Calculated properties

compound, space group, case, functional, result
Bi2Sn3Te2S4, R-3m, -, r2SCAN+rVV10, Sn–S nearest-neighbor distance 2.89 Å; Bi–S nearest-neighbor distance 3.01 Å; Bi–Te nearest-neighbor distance 3.01 Å
ScMg2HfPd4, #166, -, r2SCAN meta-GGA, ΔH_f -0.77 eV/atom
Sr2SnTe3, #71, -, r2SCAN+rVV10, Sn–Te nearest-neighbor distance 3.23 Å; Sr–Te nearest-neighbor distance 3.28 Å
La2MgPd4Zn3, #115, -, r2SCAN meta-GGA, interband ε_2 at 0.5 eV 97; interband ε_2 at 0.75 eV 68; interband ε_2 at 1 eV 39; interband ε_2 at 1.25 eV 22; interband ε_2 at 1.5 eV 18; interband ε_2 at 2 eV 11
K2U2MoO10, #14, -, r2SCAN meta-GGA, mean net atomic charge of K from Bader analysis 0.90 e; mean net atomic charge of U from Bader analysis 3.03 e; mean net atomic charge of Mo from Bader analysis 2.72 e; mean net atomic charge of O from Bader analysis -1.06 e
RuIr6Ga, P4/mmm, -, r2SCAN meta-GGA, mean net atomic charge of Ru from Bader analysis 0.45 e; mean net atomic charge of Ir from Bader analysis -0.23 e; mean net atomic charge of Ga from Bader analysis 0.93 e
LaCuZn2, #63, -, r2SCAN meta-GGA, color coordinate L* 84; a* value -2; colour coordinate b* 3; CIELAB chroma 4
In3NpCl7, #8, -, r2SCAN+rVV10 shifted to the HSE06 gap, "long-wavelength refractive index 2.16; high-frequency dielectric constant ε_∞ 4.65; index of refraction at 589 nm 2.39; birefringence in the long-wavelength limit 0.124; Δn at 589 nm 0.206; E_onset (direct absorption, α = 1/μm) 1.64 eV"
CsMnSbSe3, #36, Mössbauer signal from 121Sb nuclei, r2SCAN+rVV10, Sb isomer shift δ (vs. InSb) -7.39 mm/s; nuclear quadrupole coupling constant of antimony 1.80 mm/s; antimony electric field gradient (V_zz) -4.11 ×10²¹ V/m²; η of the EFG at Sb 0.25
K2Sc2PaS6, #12, -, r2SCAN+rVV10, net magnetization 0.041 T
Nb2VFe3, P63/mmc, -, r2SCAN meta-GGA, C_abs/V of a small sphere in water (400–700 nm) 11 μm²/μm³; C_abs/V of a small sphere in water (700–1350 nm) 3.1 μm²/μm³
Y3ZrNi8, #160, -, r2SCAN meta-GGA, modulus of rigidity (G) 59.8 GPa; E 157 GPa; transverse contraction ratio 0.31; ρ 7.79 g/cm3; K 140 GPa; universal anisotropy index (5G_V/G_R + K_V/K_R − 6) 0.18